Computed values

Te5Se3 (I4/mmm)
functional: rev-vdW-DF2
remark: doubtful: the cell and its end members may not have kept one structure
mixing energy relative to Te and Se in the Cmmm structure: -26.83 meV/atom